First-principles data

gas-phase reaction AlMe2(OEt) → AlMe2 + OEt
functional: PBE0-D3(BJ)
remark: not checked against measurements
DH_298 (bond dissociation enthalpy): 456.7 kJ/mol
ΔS(298 K, 1 bar) for the reaction: 170 J/(mol K)

gas-phase reaction MoCl5(NMe3) → MoCl5 + NMe3
functional: ωB97M(2)//PBE0-D3(BJ)
remark: this method missed its lab check
DH_298 (bond dissociation enthalpy): 96.1 kJ/mol

the gas-phase reaction Zr(MeCp)H3 → Zr(MeCp)H2 + H
functional: PBE0-D3(BJ)
remark: not checked against measurements
DH_298 (bond dissociation enthalpy): 295.2 kJ/mol
ΔS(298 K, 1 bar) for the reaction: 124 J/(mol K)

the gas-phase reaction InF3(NCMe) → InF3 + MeCN, NCMe: acetonitrile
functional: ωB97M(2)//PBE0-D3(BJ)
remark: this method missed its lab check
DH_298 (bond dissociation enthalpy): 107.1 kJ/mol

the gas-phase reaction CuCl2 → CuCl + Cl
functional: CCSD(T)//PBE0-D3(BJ)
remark: a large T1 diagnostic; the program warned about an electronic state
DH_298 (bond dissociation enthalpy): 234.7 kJ/mol

gas-phase reaction PdCp(allyl) → Pd(allyl) + Cp
functional: CCSD(T)//PBE0-D3(BJ)
remark: not checked against measurements
DH_298 (bond dissociation enthalpy): 348.2 kJ/mol

gas-phase reaction AlMe3(py) → AlMe3 + pyridine, py: pyridine
functional: ωB97M(2)//PBE0-D3(BJ)
remark: this method missed its lab check
DH_298 (bond dissociation enthalpy): 109.3 kJ/mol

the gas-phase reaction V(NtBu)(OiPr)3 → V(NtBu)(OiPr)2 + OiPr
functional: r2SCAN-D4//PBE0-D3(BJ)
remark: not checked against measurements
DH_298 (bond dissociation enthalpy): 370.5 kJ/mol

gas-phase reaction GeH3(OEt) → GeH3 + OEt
functional: CCSD(T)//PBE0-D3(BJ)
remark: not checked against measurements
DH_298 (bond dissociation enthalpy): 370.0 kJ/mol

the gas-phase reaction InH2(OH) → InH2 + OH
functional: PBE0-D3(BJ)
remark: not checked against measurements
DH_298 (bond dissociation enthalpy): 373.2 kJ/mol
ΔS(298 K, 1 bar) for the reaction: 142 J/(mol K)

gas-phase reaction AlF2Cl → AlFCl + F
functional: ωB97M-V//PBE0-D3(BJ)
remark: not checked against measurements
DH_298 (bond dissociation enthalpy): 643.4 kJ/mol
G(products) − G(reactants) at 298 K and 1 bar: 601 kJ/mol
G(products) − G(reactants) at 500 K and 1 bar: 571 kJ/mol
G(products) − G(reactants) at 700 K and 1 bar: 542 kJ/mol

gas-phase reaction V(NMe2)4 → V(NMe2)3 + NMe2
functional: PBE0-D3(BJ)
remark: not checked against measurements
DH_298 (bond dissociation enthalpy): 281.9 kJ/mol
ΔS(298 K, 1 bar) for the reaction: 216 J/(mol K)